Calculated properties

According to r²SCAN, SrAg2Ga (R-3m) (remark: without LO-TO splitting) has a highest phonon wavenumber at q = 0 (without LO–TO splitting) of 169 cm⁻¹.

According to AM05, cubic PtAuTiMg (F$\bar{4}$3m, no. 216) (remark: doubtful: it includes the strain energy of another functional's geometry) has a heat of formation of -0.62 eV atom⁻¹.

According to TPSS, Ca2NiPd (Fm-3m) has a calculated bandgap of 0.00 eV.

According to r2SCAN+rVV10, monoclinic PtSn$_2$S$_3$Se$_3$ (Cm, no. 8) (at p = 2 GPa) has a lattice parameter along the a axis of 19.03 Å, a cell parameter along the b axis of 3.687 Å, a cell length c of 5.617 Å, a theoretical density of 6.452 g/cm³, a ⟨d$_{NN}$⟩ of 2.510 Å and a minimum first-shell coordination distance d$_{min}$ of Pt of 2.403 Å.

At the rev-vdW-DF2 level, Ti4SiO (P2/m) shows a heat of formation of -1.05 eV atom⁻¹.

At the HSE level, L12 PtCo$_3$ shows a density of states within about 0.2 eV of the Fermi energy of 0.332 states/eV per atom, a spin polarisation of the electronic states near the Fermi level of -61.04 %, a G$_H$ of 84.21 GPa, an E$_{VRH}$ of 200.2 GPa, an elastic stiffness constant C$_{11}$ of 167.4 GPa and an elastic stiffness constant C$_{12}$ of 77.03 GPa.

At the HSE level, orthorhombic Cu$_3$Sr$_2$O$_5$ (Cmmm, no. 65) shows a V/N of 13.2 Å³ per atom.

According to LDA, orthorhombic RuLaC$_2$ (Amm2, no. 38) (remark: doubtful: it includes the strain energy of another functional's geometry) has a heat of formation of -0.15 eV atom⁻¹.

At the HSE level, tetragonal InRhIrTa (I$\bar{4}$m2, no. 119) (keeping the ZrIrRhIn lattice) shows a calculated bandgap of 0.00 eV.

At the GGA-PBEsol level, tetragonal CuAlBaAs$_2$ (I$\bar{4}$m2, no. 119) shows a V/N of 21.3 Å³ per atom.

According to HSE, tetragonal SnIn$_2$AgAu$_2$ (P$\bar{4}$m2, no. 115) (-0.75% (001) biaxial strain) (remark: without LO-TO splitting) has a highest phonon wavenumber at q = 0 (without LO–TO splitting) of 148 cm⁻¹.

At the DD-r2SCANH level, rhombohedral BiInK$_2$Br$_6$ (R3, no. 146) shows a calculated bandgap of 3.40 eV.

At the GGA-PBEsol level, tetragonal TiInPd$_2$ (P4/mmm, no. 123) shows a density of states within about 0.2 eV of the Fermi energy of 0.605 states/eV per atom and an average Fermi velocity of 3.331 10⁵ m/s.

At the HSE level, tetragonal Zn$_4$GeSe$_5$ (I4, no. 79) shows a lowest optical phonon frequency at Γ (imaginary shown as negative) of 45.84 cm⁻¹.

At the GGA-PBEsol level, trigonal ZrHfN$_2$ (P$\bar{3}$m1, no. 164) (remark: without LO-TO splitting) shows a highest phonon wavenumber at q = 0 (without LO–TO splitting) of 656 cm⁻¹.

According to HSE, trigonal Rh$_9$V$_2$Ti (P$\bar{3}$m1, no. 164) has a V/N of 13.4 Å³ per atom.

According to SevenNet-l3i5 (machine-learned potential), tetragonal GaAu$_3$Mg$_4$ (P4/mmm, no. 123) has a V/N of 18.3 Å³ per atom.

According to HSE, trigonal Al$_4$GaInP$_6$ (P3m1, no. 156) has a calculated minimum direct band gap of 2.357 eV.

According to GGA-PBEsol, monoclinic Cd$_2$ICl$_5$ (C2, no. 5) has an effective mass of electrons of 1.11 m₀.

At the GGA-PBEsol level, orthorhombic Mg$_2$CaTe$_3$ (Cmcm, no. 63) shows a V/N of 33.6 Å³ per atom.

According to DD-r2SCANH, monoclinic ZnAg$_2$SiSSe$_3$ (Cm, no. 8) has a calculated minimum direct band gap of 1.934 eV.

At the PET-OMAD-S+D3(BJ) (machine-learned potential) level, triclinic NS$_2$O (P$\bar{1}$, no. 2) (at p = 6 GPa) shows a V/N of 13.5 Å³ per atom.

According to r²SCAN, tetragonal Rh$_6$NbV (P4/mmm, no. 123) has a 300 K lattice-scattering resistivity in the basal plane of 10.52 μΩ-cm, a c-axis ρ$_e$-ph at 300 K of 10.20 μΩ-cm, an electron-phonon coupling parameter of 0.282 and an electronic mean free path at T = 300 K of 10.75 nm.

According to rSCAN, trigonal Al$_5$InAsSb$_5$ (P3m1, no. 156) has an effective mass of electrons of 0.11 m₀.